Simulation summary

PBEsol run on Cr₃Si (trichromium silicide) [Pm-3n], random substitution of chromium by silicon, 6.2 per 100 lattice sites, or 8% of the Cr sites, begun with parallel moments finished: average magnitude of the atomic magnetic moments = 0.00 μB, max. abs. site magnetic moment = 0.02 μB
r2SCAN on PBEsol geometries run on Co₂Si (dicobalt silicide) [Pnma], random substitution of cobalt by silicon, 3.1 per 100 lattice sites, or 5% of the Co sites, begun with parallel moments (remark: any ferromagnetism of this host is weak, and may not be real; this functional tends to overestimate metals' moments) finished: average magnitude of the atomic magnetic moments = 0.45 μB, max. abs. site magnetic moment = 1.27 μB
r2SCAN on PBEsol geometries run on VSi₂ (vanadium disilicide) [P6₂22], Si lattice sites left vacant at random, 5.8 per 100 lattice sites, or 9% of the Si sites, begun with parallel moments (remark: some moments ended antiparallel, which may not be the lowest order; this functional tends to overestimate metals' moments) finished: average magnitude of the atomic magnetic moments = 0.04 μB, max. abs. site magnetic moment = 1.10 μB
LDA on PBEsol geometries run on Al₃Ti (titanium trialuminide) [I4/mmm], random substitution of aluminum by titanium, D022 structure, 6.2 per 100 lattice sites, or 8% of the Al sites, begun with parallel moments (remark: relaxed without spin) finished: average magnitude of the atomic magnetic moments = 0.00 μB, max. abs. site magnetic moment = 0.00 μB
PBEsol run on a-Ni₇₂Al₁₈N₁₀, melt-quenched, begun with parallel moments (remark: a learned potential made the glass) finished: average absolute atomic magnetic moment = 0.00 μB, largest per-atom magnetic moment in magnitude = 0.03 μB
LDA on PBEsol geometries run on CoSi₂ (cobalt disilicide) [Fm-3m], random substitution of silicon by cobalt, 2.9 per 100 lattice sites, or 4% of the Si sites, begun with parallel moments finished: average magnitude of the atomic magnetic moments = 0.01 μB, max. abs. site magnetic moment = 0.62 μB
r2SCAN on PBEsol geometries run on NiSi (nickel monosilicide) [Pnma], randomly distributed substitutional V on Ni sites, 3.1 per 100 lattice sites, or 6% of the Ni sites, begun with parallel moments (remark: this functional tends to overestimate metals' moments) finished: average magnitude of the atomic magnetic moments = 0.02 μB, max. abs. site magnetic moment = 0.89 μB
r2SCAN on PBEsol geometries run on OsAl [Pm-3m], randomly placed Os atoms on Al sites, 6.1 per 100 lattice sites, or 12% of the Al sites, begun with parallel moments (remark: some moments ended antiparallel, which may not be the lowest order; this functional tends to overestimate metals' moments; relaxed without spin) finished: average magnitude of the atomic magnetic moments = 0.06 μB, max. abs. site magnetic moment = 1.41 μB
PBEsol run on CoAl [Pm-3m], randomly placed interstitial O atoms, 11.8 per 100 lattice sites, begun with parallel moments (remark: the interstitials may not be on their most stable site; not fully relaxed) finished: average magnitude of the atomic magnetic moments = 0.05 μB, max. abs. site magnetic moment = 0.86 μB